Computed values

## Zn4SSePoTe (space group I-4)
hybrid DFT (HSE06) results
remark: doubtful: it includes the strain energy of another functional's geometry
mixing energy relative to Zn4SSeTe2 and Zn4SSePo2 in the I-42m structure: 1.270 meV per atom